Computed values

LiSi6As3 (Cmc21), temperature: 300, grain: 50 by Boltzmann equation in r2SCAN → mean lattice thermal conductivity at 300 K by the Boltzmann equation in r2SCAN 13.04 W/(m K), lattice thermal conductivity in its worst direction at 300 K by the Boltzmann equation in r2SCAN 11.19 W/(m K), ratio of the best direction's lattice thermal conductivity to the worst's at 300 K by the Boltzmann equation in r2SCAN 1.32, mean width of the phonons, as a share of their frequency, at 300 K by the Boltzmann equation in r2SCAN 0.5 %, share of the lattice thermal conductivity that is tunnelling between modes at 300 K by the Boltzmann equation in r2SCAN 1 %, lattice thermal conductivity in r2SCAN at 300 K in grains of 50 nm 4.3 W/(m K)